Computed values

When hexagonal Mg3CuAl3Ge2 [P-62m] is calculated with PET-MAD-S 1.6 (machine-learned potential), the lowest Γ-point phonon frequency excluding acoustic modes (imaginary reported as negative) is 106.8 1/cm.
We ran DFT-r2SCAN on rhombohedral InGa2B2As5 [R3m] (pressurized to 1.5 GPa) and found that its lowest Γ-point phonon frequency excluding acoustic modes (imaginary reported as negative) is 37.15 1/cm.